When Li5BiS4 (Immm) is calculated with AMSET without the carriers' screening of phonons (r2SCAN's bands fitted to HSE06's, with spin-orbit coupling), the AMSET electron drift mobility at T = 900 K is 2 cm² V⁻¹ s⁻¹, the peak n-type thermoelectric power factor S²σ at 900 K from AMSET is 3.1 μW/(cm K²), the S (AMSET, n_e = 10¹⁹ cm⁻³, T = 900 K) is -477 μV/K, the peak n-type ZT at 900 K with an assumed lattice thermal conductivity is 0.25, the AMSET electron mobility along the second-best axis at 900 K is 1 cm² V⁻¹ s⁻¹ and the Fröhlich scattering rate for electrons in the pristine material at 900 K is 776.9 per ps.